DFT results

Os2LaGe2 (I4/mmm, no. 139) was studied in DFT (LDA), where its E_f equals -0.42 eV/atom.
Within HSE06+D3(BJ), Ti4ZrSe10 (P-3m1, no. 164) (2 GPa) is found to have a near-Fermi-level density of states (DOS, window half-width ≈ 0.4 eV) of 0.181 states/eV per atom.